Calculated properties

TmMn6GaGe5 [Cmm2]; r²SCAN (remark: 4f moments left out); net magnetization 0.00 μ_B/atom
Sr7V2H2O9 [Immm]; r²SCAN; net magnetization 0.00 μ_B/atom
Ca4PNCl2 [R-3m]; evGW0 from PBE; evGW0 direct band gap 2.53 eV
LiBa2AlO4 [I-4]; r2SCAN+U; net magnetization 0.00 μ_B/atom
KLaO2 [P63/mmc]; r²SCAN; net magnetization 0.00 μ_B/atom
Cs3W2Br9 [R3m]; r²SCAN; E_form -1.25 eV per atom
NiOsO3(OH) [P21]; r2SCAN+U; site magnetic moment (max.) 1.66 μ_B; magnetic polarization J 0.00 T
NH4SiBr3 [R3c]; r2SCAN+D4; net magnetization 0.00 μ_B/atom
LiBaInP2 [C2/m]; GGA-PBE; E_form -0.78 eV per atom
KHg2TiF6 [P-1]; r2SCAN+U; crystal density 5.11 g/cm^3; formation energy ΔEcp relative to the most competing phases 30 meV per atom
Nb5Al3B [P63/mcm], compare: mixture; GGA-PBE; PBE-optimized volume 16.00 Å³/atom; ΔEf (PBE) -0.414 eV per atom
SmCu2In [Fm-3m]; r²SCAN (remark: 4f moments left out); net magnetization 0.00 μ_B/atom
CaFe2Si2 [I4/mmm]; GGA-PBE; E_form -0.45 eV per atom
TlAuF2 [I4/mcm]; r²SCAN; E_form -1.27 eV per atom
ZrTa6B4C5 [R3m]; r²SCAN; net magnetization 0.00 μ_B/atom
KCaBiI6 [P312]; HSE06; calculated energy band gap 3.59 eV
Cs2WO3Te [C2/m]; GGA-PBEsol; net magnetization 0.00 μ_B/atom
HfNbTc2 [Fm-3m]; r²SCAN; K0 224 GPa
Gd2MgSn2 [P4/mbm]; r²SCAN; V/N 27.1 Å³/atom
Li4Cu2S3 [P-1]; HSE06; calculated energy band gap 2.66 eV
Tl2MnI6 [P4/mnc]; r2SCAN+U; site magnetic moment (max.) 4.12 μ_B; magnetic polarization J 0.10 T; abs(P(EF)) 100 %; E(lowest non-FM order) − E(FM) 11 meV per magnetic atom
RbFe(OH)F3 [Pnma]; r²SCAN; E_form -2.32 eV per atom
Sr2CdWO6 [C2/m]; r²SCAN; calculated smallest direct band-gap energy Eg,dir 3.68 eV
Li4NiFe3O8 [Cm]; r²SCAN; crystal density 3.69 g/cm^3; formation energy ΔEcp relative to the most competing phases 40 meV per atom; crystal binding energy relative to isolated atoms 4.78 eV per atom
Si2H5O(OH) [Cc]; r2SCAN+D4; V/N 11.3 Å³/atom
AcAlF6 [P42/mcm]; r2SCAN+rVV10; crystal density 5.77 g/cm^3; formation energy ΔEcp relative to the most competing phases 77 meV per atom; crystal binding energy relative to isolated atoms 5.81 eV per atom
RbSb2O5F [I41md], temperature: 1200; PET-MAD; maximum minus minimum axial CTE (300–1200 K, uMLIP MD) 8.8 10⁻⁶/K
Ca2Mn5Ge3 [I4/mmm]; r²SCAN; crystal density 5.26 g/cm^3; formation energy ΔEcp relative to the most competing phases 71 meV per atom; crystal binding energy relative to isolated atoms 3.57 eV per atom; density of states at the Fermi level 0.38 per eV per atom
NaMg(CN2)(N3) [P21/m]; r²SCAN; crystal density 2.23 g/cm^3; formation energy ΔEcp relative to the most competing phases 51 meV per atom; crystal binding energy relative to isolated atoms 4.71 eV per atom
ScAlSi [Cmcm]; r²SCAN; V/N 17.2 Å³/atom
HgMn7O12 [Im-3]; r²SCAN; V/N 10.0 Å³/atom
cobalt metaborate [C2/c]; r2SCAN+U; calculated energy band gap 3.15 eV